Calculated properties

Rh3CoLa2As4 (space group P-4m2, #115) by r²SCAN => ρλ product along the least favorable axis 55.1 ×10⁻¹⁶ Ω m²
NpHgSr2S5 (space group Cmc21, #36) by r2SCAN+rVV10 => hole mass along the a-axis 0.44 m0, effective hole mass along the crystallographic c axis 1.3 m0, hole effective mass along [010] 2.6 m0
InMnZnS4 (space group Imma, #74) by r²SCAN => cell volume per atom 20.0 Å³/atom
NbGaAl (space group Cmcm) by r²SCAN => DOS(E_F) 0.32 per eV per atom